First-principles data

diamond cubic Si (space group Fd-3m), vacancy of Si next to interstitial O, charge +1, spin 1/2, about C2v symmetry, nucleus: Si with 4 Si at 2.36 Å, 5.74 Å from the atom with the most spin, mean of 4 alike / r²SCAN on HSE06 geometries (remark: the isotropic part lacks core polarization) / isotropic ²⁹Si hyperfine coupling a -13.0 MHz / axial ²⁹Si hyperfine coupling b (A∥ = a + 2b) -1.67 MHz